First-principles data

amorphous InGaZnO4 (a-InGaZnO4), O atom (bonded to 1 In, 1 Ga and 2 Zn; 3.91 Å from the defect) at interstitial H (charge -1; as H on metal; nearest metals Ga at 1.6 Å, Ga at 2.6 Å, In at 2.7 Å, Zn at 2.9 Å and Ga at 3.0 Å) / r²SCAN (remark: not checked against measurements; a learned potential made the glass; usually not the lowest form at this charge; without the cell's charged background, about 0.2 eV higher per unit of positive charge; with the core hole its sign may differ) / initial-state O 1s binding-energy shift (relative to its element's mean in the defect-free film): -0.05 eV / initial-state O 1s binding-energy shift (relative to the same atom without the defect): -0.19 eV